Calculated properties

When ordered Hf0.5Zr0.5O2 [Pc, no. 7] (ε_biax = -0.8% in the (001) plane) is calculated with DFT-r2SCAN, the lattice parameter along the a axis is 5.027 Å, the lattice parameter b is 5.003 Å, the lattice parameter c is 5.281 Å, the density is 8.343 g/cm^3, the average nearest-neighbour interatomic distance is 2.054 Å and the shortest O–neighbor distance in the first coordination shell is 2.022 Å. We ran DFT-PBE on ordered GeS0.5Se0.25Te0.25 [I-4m2, no. 119] and found that its V/N is 22.7 Å³ per atom. When InGa3P3Sb [Pmm2] (+1.2% uniaxial strain along [100]) is calculated with optB88-vdW, the V/N is 24.8 Å³ per atom. When CrTa2C3 [Immm, no. 71] is calculated with DFT-PBE, the total magnetic moment per atom is 0.37 μB per atom.